{"formula": "CsIr₂As₂", "sg": "#139", "xc": "r²SCAN", "V/N [A^3/atom]": 24.1}
{"formula": "wurtzite AlAs", "xc": "HSE06+D3", "calculated Eg^dir [eV]": 2.62, "crystal density [g cm⁻³]": 3.82, "energy above the convex hull of competing phases [meV per atom]": 7, "experiment": "AlAs (F-43m): density 3.79 g/cm³ (298 K); AlAs (zincblende, F-43m): smallest direct gap 3.03 eV (300 K, excitonic gap, high impurity content, photoluminescence)"}